At the HSE06 level, monoclinic PaAgCsTe4 (space group P2_1/m, monoclinic) shows a computed electronic band gap Eg with SOC included of 0.00 eV. At the r2SCAN level, Tm3Ru4Ge13 (space group Pm-3n) shows a Tm 5d partial density of states at the Fermi level per eV per Tm atom of 0.27, a Ru 4d partial density of states at the Fermi level per eV per Ru atom of 0.39, a Ge 4s partial density of states at the Fermi level per eV per Ge atom of 0.029 and a Ge 4p partial density of states at the Fermi level per eV per Ge atom of 0.25.